formula	space group	system	theory	remark	result	experimental value
orthorhombic Sc4Sb3S	Cmmm, #65	-	the bands' velocities (r²SCAN, with PBEsol's spin-orbit correction)	-	plasma energy in r2SCAN, with any correction for spin-orbit coupling 3.42 eV	-
Ca3MgSe4	Cmmm	-	r2SCAN meta-GGA	-	volume 24.7 Å³/atom	-
inverse spinel Zn2SnO4	Imma, #74	-	r2SCAN meta-GGA	-	density 6.40 g/cm³; energy above competing phases 17 meV/atom; cohesive energy 4.19 eV/atom	Zn2SnO4 (spinel, Fd-3m): density = 6.393 g/cm³ (X-ray density)
rhombohedral Zr2BS	R-3m, #166	-	r2SCAN meta-GGA	-	net moment 0.00 μB/atom	-
monoclinic KNb3O8	P21/c, #14	-	r2SCAN meta-GGA	-	lattice thermal conductivity in its best direction at 300 K by the Boltzmann equation in r2SCAN 3.17 W/(m K)	-
orthorhombic Zr2Ni3P3(001) surface	Pnma, #62	no spin	r2SCAN meta-GGA	-	work function 4.37 eV	-
orthorhombic Mg2ZnSeS2	Cmc21, #36	-	r2SCAN meta-GGA	-	density 3.13 g/cm³; energy above competing phases 36 meV/atom; cohesive energy 3.59 eV/atom	-
Ca2SnO4	Pbam	-	PBE0	-	calculated least direct gap 5.33 eV; calculated band gap with spin-orbit coupling 5.27 eV; density 4.80 g/cm³; energy above competing phases -25 meV/atom	band gap = 5.05 eV
monoclinic Mg2Zn3SeS4	Cm, #8	-	r2SCAN meta-GGA	-	shear modulus 27 GPa; Young's modulus 72 GPa	-
Lu2(CN2)3	R-3c	-	Boltzmann equation in r²SCAN	-	share of the lattice thermal conductivity that is tunnelling between modes at 300 K by the Boltzmann equation in r2SCAN 9.05 %; ratio of the best direction's lattice thermal conductivity to the worst's at 300 K by the Boltzmann equation in r2SCAN 1.66; lattice thermal conductivity in its worst direction at 300 K by the Boltzmann equation in r2SCAN 2.81 W/(m K); mean width of the phonons, as a share of their frequency, at 300 K by the Boltzmann equation in r2SCAN 2.72 %; mean lattice thermal conductivity in r2SCAN at 300 K 3.42 W/(m K)	-
La3Ga3Al2SnO14	P321	-	HSE06 hybrid DFT	-	calculated band gap 5.54 eV	-
layered perovskite NaLaTiO4	-	-	DD-RSH-CAM with spin-orbit coupling	-	calculated excess of the least direct gap over the band gap by DD-RSH-CAM 0.07 eV	-
tetragonal NdBiO2Br2	P4mm, #99	-	Boltzmann equation in the hybrid HSE06+D3	relaxed again to a c axis 9% shorter than its try's	ratio of the best direction's lattice thermal conductivity to the worst's at 300 K by the Boltzmann equation in HSE06 5.28; share of the lattice thermal conductivity that is tunnelling between modes in HSE06 at 300 K 3.73 %; mean width of the phonons, as a share of their frequency, in HSE06 at 300 K 2.2 %; lattice thermal conductivity in its worst direction at 300 K by the Boltzmann equation in HSE06 0.91 W/(m K); mean lattice thermal conductivity at 300 K by the Boltzmann equation in HSE06 3.51 W/(m K)	-
orthorhombic Pt7Cu5	Pmm2, #25	-	r²SCAN, from the optical spectrum	-	plasma energy of the free electrons 5.27 eV	-
orthorhombic SrPdIn4	Cmcm, #63	-	isotropic Eliashberg theory in r²SCAN	-	superconducting temperature by isotropic Eliashberg theory in r2SCAN, with any correction for spin-orbit coupling 0.3 K	-
orthorhombic Ca2PtO4(101) surface	Pbam, #55	-	r2SCAN meta-GGA	-	surface energy 1.55 J/m2	-
La7GeP5	C2/m	-	r²SCAN+rVV10	-	volume 29.9 Å³/atom	-
cubic BaSrNiWO6	F-43m, #216	-	r²SCAN+U	-	energy of formation -2.61 eV/atom	-
CaLaCrTiO6	Cm	-	r2SCAN meta-GGA	-	energy of formation -3.33 eV/atom	-
ilmenite-type MgSnO3	-	-	r2SCAN meta-GGA	-	lattice thermal conductivity along a at 300 K by the Boltzmann equation in r2SCAN 14.02 W/(m K); lattice thermal conductivity along b at 300 K by the Boltzmann equation in r2SCAN 14.02 W/(m K); lattice thermal conductivity along c at 300 K by the Boltzmann equation in r2SCAN 13.07 W/(m K); free path beyond which half of the heat is carried at 300 K by the Boltzmann equation in r2SCAN 93.8 nm; mean lattice thermal conductivity with one isotope of each element at 300 K by the Boltzmann equation in r2SCAN 14.03 W/(m K); share of the heat-carrying phonons' scattering that is by four-phonon collisions at 300 K by the Boltzmann equation in r2SCAN 3.7 %	MgSnO3 (phase not stated): thermal conductivity = 0.0808 W/(cm K) (321.7 K, bulk density 5.18 g/cm3, water absorption 0.26%), thermal conductivity = 0.0761 W/(cm K), or 7.61 W/(m K) (317.3 K, bulk density 5.18 g/cm3, water absorption 0.26%)
NaCl-type SnAs	-	-	DFT (PBEsol)	-	density 6.90 g/cm³; energy above competing phases -7 meV/atom; states at Fermi level 0.31 per eV per atom	-
tetragonal GdRuPO	P4/nmm, #129	-	HSE06 hybrid DFT	-	calculated band gap 0.00 eV	-
orthorhombic HfSnO4	Cmmm, #65	-	HSE06 hybrid DFT	-	energy of formation -2.64 eV/atom	-
monoclinic InGaTe3	Cc, #9	-	r2SCAN meta-GGA	-	lattice thermal conductivity in its best direction at 300 K by the Boltzmann equation in r2SCAN 2.27 W/(m K)	-